HfTiGe2Si2 [F222] / GGA-PBE / density of states within about 0.2 eV of the Fermi level 0.337 states/eV per atom
rhombohedral AlInS3 [R3c], neutral interstitial Al (Al_i), cell size N_atoms = 30 / GGA-PBE / calculated widest gap near the Fermi level 0.445 eV / calculated gap between filled and empty levels 0.000 eV
MnAlGe, (001) film, about 12 Å thick, with Mg for the outermost Al / GGA-PBE / work function 3.64 eV
aluminium nitride (AlN), film, in (110) orientation,, ≈11 Å thick, Al → Ga substitution at the outermost Al sites / PW91 / ionization potential 6.02 eV
double perovskite strontium copper tungstate / TPSS (remark: doubtful) / density of states within about 0.4 eV of the Fermi level 0.087 states/eV per atom / spin polarisation near the Fermi level -61.50 %
monoclinic B2MgS6Sr2 (100) surface [C2/m], t_film = 4.8 Å / GGA-PBE / electron affinity 1.93 eV
In2CO [P3m1] / GGA-PBE / lattice constant a 3.697 Å / lattice constant c 5.736 Å
α-chromic oxide / GGA-PBEsol / largest spin moment on one atom 2.109 μB [experiment: ordered moment = 2.8 μB (for Cr, 4.2 K)]